First-principles data

[mBEEF] Ga3Pt4HfCa2 (P-4m2, No. 115), neutral hafnium self-interstitial (Hf_{i}), 30-atom cell, μi = μi(pure element) (remark: doubtful: it includes the strain energy of another functional's geometry): formation energy = 2.8 eV
[vdW-DF] Nb2Ti3 (I4/mmm, No. 139), neutral hydrogen interstitial (H_{i}), 25-site supercell, μ_Nb at the Nb-rich limit (remark: doubtful: it includes the strain energy of another functional's geometry): formation energy = -0.3 eV
[BEEF-vdW] CaMg2PAs (P3m1), neutral Ca interstitial, 30-atom cell, from the pure elements (remark: doubtful: it includes the strain energy of another functional's geometry): formation energy = 2.5 eV
[GGA-PBEsol] NaCsC2 (Pbcm, No. 57), neutral sodium vacancy defect (v_{Na}), 32-atom cell, μi = μi(pure element): formation energy = 3.2 eV